Calculated properties

amorphous InGaZnO4, O atom (bonded to 3 In; 3.20 Å from the defect) at an O vacancy (charge +2; the missing O was bonded to 2 In and 1 Ga; nearest metals In at 2.3 Å, Ga at 2.9 Å, In at 3.0 Å, Ga at 3.7 Å and Ga at 3.8 Å) / DFT-r2SCAN (remark: such values missed their lab check; a learned potential made the glass; the sign means little, as η is near 1) / ¹⁷O quadrupole coupling C_Q (eQV_zz/h) 4.33 MHz / electric field gradient asymmetry parameter 0.94